DFT results

| Crystal | Space group | Case | Theory | Remark | Result |
|---|---|---|---|---|---|
| Ga3AlP2Sb2 | C2 | neutral Sb vacancy, 32-atom cell | DFT-PBEsol | - | calculated gap between filled and empty levels 0.000 eV |
| γ-titanium monoaluminide | - | magnesium substitutional on aluminum (Mg_Al), dopant: Mg, 12.5% | DFT-r2SCAN | - | density of states within about 0.4 eV of the Fermi level 0.871 states/eV per atom |
| Na₂H₄AlO₄Cl | P4/nmm | neutral sodium monovacancy (V_Na), supercell size: 48 atoms | DFT-PBEsol | - | net spin moment of the cell 1 μB; largest spin moment on one atom 0.061 μB |
| BaPt₄Si₄ | I4/m | (100) slab, t_film = 8.4 Å | DFT-r2SCAN | - | surface energy 1.3 J/m² |
| Pd13Al9 | P-3m1 | Co substituting for Pd (site 1 of 4), 1 in 26 | DFT-HSE06 | - | substitution energy 0.5 eV |
| La₂RhPtP₂ | P6̄m2 | (112̄0) slab, t_film = 6.2 Å | DFT-HSE06 | doubtful: it includes the strain energy of another functional's geometry | surface energy 1.4 J/m² |
| Zr₃Pt₂PdZn₃ | P31m | neutral boron at an interstitial site (Bᵢ), pure-element reservoirs, 27-atom supercell | r2SCAN+SOC | doubtful: it includes the strain energy of another functional's geometry | defect formation energy 1.2 eV |
| ordered CsMg₀.₅Cd₀.₅P | P4̄m2 | antimony substitutional on cadmium (Sb_Cd), 1 of 8 replaced | PET-OMat-S (machine-learned potential) | - | substitution energy 1.4 eV |
| Ga₃BP₄ | Pmm2 | - | DFT-HSE06 | - | volume 18 Å³ per atom |
| Ca₄Mg | I4/m | - | DFT-PBEsol | - | elastic constant C33 30.12 GPa; elastic constant C44 17.62 GPa; Poisson's ratio (Hill average) 0.336; longitudinal speed of sound in a polycrystal 4.271 km/s; transverse speed of sound in a polycrystal 2.124 km/s; elastic Debye temperature 213.4 K |
| ZrIn₂Al | I4/mmm | - | DFT-PBEsol | - | elastic Debye temperature 365.5 K |
| Nb₃Ag₂ | I4/mmm | (110) slab, t_film = 4.7 Å | DFT-PBEsol | - | work function 4.5 eV |
| CuFeCoGe2 | Pmma | Li substituting for Cu, 25% Li | vdW-DF3-opt1 | - | density of states within about 0.4 eV of the Fermi level 0.639 states/eV per atom |
| MgLaPt4Al2 | R-3m | - | r2SCAN+rVV10 | - | volume 18 Å³ per atom |
| ordered Cs₀.₅K₀.₅CdP | P3̄m1 | - | TPSS | doubtful: it includes the strain energy of another functional's geometry | energy of formation -0.3 eV per atom |
| Mg₃Y₃IrPt₂ | P6̄2m | - | r2SCAN+D3(BJ) | - | density of states within about 0.2 eV of the Fermi level 0.613 states/eV per atom |
| MgRh2 | Fd-3m | Ir substituting for Rh, 1 in 16 | DFT-r2SCAN | - | substitution energy 0.0 eV |
| ordered Si₀.₅Ge₀.₃Sn₀.₂ | Imm2 | neutral antisite germanium on the tin sublattice (Ge_Sn) (next to 2 Ge and 2 Si), supercell size: 30 atoms | DFT-PBEsol | - | calculated gap between filled and empty levels 0.116 eV |
| HfCo2Ni2Ga3 | P-4m2 | - | MACE-MPA-0 (machine-learned potential) | doubtful: it relaxed to a cell whose proportions differ from the given one's by over 8% | volume 13 Å³ per atom |
| U₂Co₂In | P4/mbm | (100) slab, t_film = 3.7 Å | DFT (LDA) | doubtful: it includes the strain energy of another functional's geometry | surface energy 2.0 J/m² |
| Zr3CoBi | P21/m | (010) surface, 7.9 Å film | AM05 | - | density of states within about 0.2 eV of the Fermi level 1.020 states/eV per atom |
| PdNi₂B | Cmcm | carbon substitutional on boron (C_B), 1 of 6 replaced | vdW-DF-cx | - | density of states within about 0.4 eV of the Fermi level 0.698 states/eV per atom |
| Pb₂SO₄F₂ | C2/c | (001) slab, t_film = 16.4 Å | DFT-HSE06 | - | mean distance to the nearest neighbour 1.888 Å; distance between the film's outermost nuclei 14.81 Å; shortest distance between two atoms 1.466 Å |
| Cu₃SbS₄ | P4̄3m | magnesium substitutional on copper (Mg_Cu), 1 of 12 replaced | vdW-DF2 | doubtful: it includes the strain energy of another functional's geometry | substitution energy -2.6 eV |
| Cs₂KNa₃I₆ | Cm | - | SOGGA | doubtful: it includes the strain energy of another functional's geometry | energy of formation -1.5 eV per atom |
| NbIr₃ | Pm3̄m | (311) slab, t_film = 5.9 Å | BLYP | - | work function 3.9 eV |
| MgTiO₃ (magnesium titanium trioxide) | P1̄ | (100) slab, t_film = 5.0 Å | MACE-MPA-0 (machine-learned potential) | - | surface energy 0.8 J/m² |
| Sc₃Ru₂Al | P4/mmm | (101) slab, t_film = 12.3 Å | DFT-r2SCAN | - | density of states within about 0.2 eV of the Fermi level 0.625 states/eV per atom |
| orthorhombic barium silicide | - | thallium substitutional on silicon (Tl_Si) (site 3 of 3), 1 of 16 replaced | WC | doubtful: the moment doesn't fit the electron count, so bands are partly filled on this k-mesh | net spin moment of the cell 0.832 μB; largest spin moment on one atom 0.066 μB |
| Ti₄Ru₅Al | P4/mmm | hafnium substitutional on titanium (Hf_Ti) (14-fold site), dopant: Hf, 5% | DFT-r2SCAN | - | density of states within about 0.4 eV of the Fermi level 0.258 states/eV per atom |
| MgPdF₄ | - | (010)-oriented slab, ~13 Å slab cut parallel to {110} of the tetragonal parent structure, with Cl occupying the outermost F sites | SG4 | - | work function 7.0 eV |
| HfGe3O8 | P2 | - | HSE06+BSE | - | reflectance at 589 nm 12.69 %; refractive index at 589 nm 2.107 |